Computed values

ScSbN (I4/mmm) by r2SCAN+rVV10 -> V/N 18.2 Å³ per atom
BaSrTiF6 (P2_1) by r2SCAN+U -> V/N 16.3 Å³ per atom
Cr4TcMn5H10 (P4/mmm), (110) slab by r2SCAN meta-GGA -> vacuum work function 4.23 eV
Cd2AlAsS2 (Pmn2_1) by HSE06 hybrid DFT -> calculated smallest direct gap 1.92 eV
MnRuGa6 (Pmn21) by r2SCAN meta-GGA -> maximum local magnetic moment 2.15 μB, saturation magnetization 0.00 T, E(lowest non-FM order) − E(FM) -55.3 meV per magnetic atom
Sr3NiPt5 (P-3m1) by r2SCAN meta-GGA -> heat of formation -0.82 eV per atom
Nb2Fe (I4/mmm), (102) slab by DFT (PBEsol) -> vacuum work function 3.76 eV
GdV (Pm-3m) by r2SCAN meta-GGA (remark: the magnetic order is undecided) -> maximum local magnetic moment 7.16 μB, saturation magnetization 1.83 T, magnitude of the spin polarisation of the Fermi-level density of states 44 %, E(lowest non-FM order) − E(FM) -106 meV per magnetic atom
Co2NiZnGa2 (P-3m1), (10-12) slab by r2SCAN meta-GGA -> vacuum work function 4.69 eV
ZrSn2O4 (I4/mmm) by AFQMC on cohesion (against r2SCAN+rVV10) -> AFQMC correction to the cohesive energy -0.13 eV per atom
Y3AlN4 (Cmc2_1) by r2SCAN meta-GGA -> volumetric mass density 5.33 g/cm^3, energy above the convex hull of competing phases 48 meV atom⁻¹, E_coh 6.22 eV per atom
MgMnTa2Se6 (R3) by r2SCAN+rVV10 -> maximum local magnetic moment 4.24 μB, saturation magnetization 0.00 T, E(lowest non-FM order) − E(FM) -20 meV per magnetic atom
ZnV4O9 (P4/n) by r2SCAN+U -> V/N 12.1 Å³ per atom
CaMnO(SeO3) (P2_12_12_1) by r2SCAN+U -> magnetization M 0.00 Bohr magnetons per atom
Co3Pd5 (Cmmm), double counting: fixed, kelvin: 600 by PBEsol+DMFT at 600 K with a fixed double counting, paramagnetic -> DMFT gap in the paramagnetic phase 0.0 eV, largest persistent on-site moment along one axis in the paramagnetic DMFT solution 1.90 μB, maximum DMFT instantaneous local moment √⟨m_z²⟩ 2.00 μB
SrCaZrTe4 (P2/m) by r2SCAN meta-GGA -> volumetric mass density 4.65 g/cm^3, energy above the convex hull of competing phases 60 meV atom⁻¹, E_coh 4.19 eV per atom
Mn2MoF7 (Cc) by r2SCAN+U -> magnetization M 0.00 Bohr magnetons per atom
(AsF3)(BF3) (P212121) by r2SCAN+rVV10 -> volumetric mass density 2.77 g/cm^3, energy above the convex hull of competing phases 16 meV atom⁻¹, E_coh 4.47 eV per atom
LiMn5Te6 (P-31m) by r2SCAN meta-GGA -> maximum local magnetic moment 4.37 μB, saturation magnetization 0.18 T, magnitude of the spin polarisation of the Fermi-level density of states 52 %, E(lowest non-FM order) − E(FM) -57 meV per magnetic atom
In2IrO6 (P4_2/mnm) by r2SCAN meta-GGA -> bulk elastic modulus 188 GPa
Co11O9(TeO3)2 (P-1) by r2SCAN+U+rVV10 -> calculated E_g 1.26 eV
MgS (P42/mnm) by r2SCAN meta-GGA -> calculated E_g 4.07 eV
MgBe2P2 (P-4m2) by r2SCAN meta-GGA -> calculated E_g 1.47 eV
Ti15FeC16 (Im-3m) by r2SCAN meta-GGA -> heat of formation -0.86 eV per atom
NiPd2Cu (Fm-3m) by r2SCAN meta-GGA -> V/N 13.1 Å³ per atom
V3Mn3C4 (C2/m) by r2SCAN meta-GGA -> maximum local magnetic moment 2.83 μB, saturation magnetization 0.00 T, magnitude of the spin polarisation of the Fermi-level density of states 0.00 %, E(lowest non-FM order) − E(FM) -22 meV per magnetic atom
FeGa2Ge (P2_1/c) by r2SCAN meta-GGA -> heat of formation 0.02 eV per atom
V3Si2O8 (Pc) by r2SCAN+U -> elastic shear modulus 99 GPa, E-modulus 252 GPa
WP (I4_1md) by r2SCAN meta-GGA -> volumetric mass density 12.32 g/cm^3, energy above the convex hull of competing phases 45 meV atom⁻¹, E_coh 6.06 eV per atom, density of states at the Fermi level 0.53 per eV per atom; vs experiment: WP (Pnma): density 12.365 g/cm³ (X-ray)
Mo3Te4 (R-3), no spin by r2SCAN+rVV10 -> volumetric mass density 7.40 g/cm^3, E_coh 4.29 eV per atom, density of states at the Fermi level 0.369 per eV per atom
Bi2NiO5 (P1) by r2SCAN+U+rVV10 -> calculated smallest direct gap 0.32 eV
Co6InN3 (P4mm) by r2SCAN meta-GGA -> volumetric mass density 5.26 g/cm^3, energy above the convex hull of competing phases 100 meV atom⁻¹, E_coh 4.44 eV per atom, density of states at the Fermi level 0.49 per eV per atom